First-principles data

When Cu at the symmetric Σ11 (113)[1-10] tilt GB in face-centered cubic Rh (1.19 solute atoms per nm²) is calculated with RPBE (remark: the same calculation in r2SCAN missed its lab check), the most negative segregation energy among the sites, from the most stable site in bulk Rh (negative = attractive) is -0.12 eV.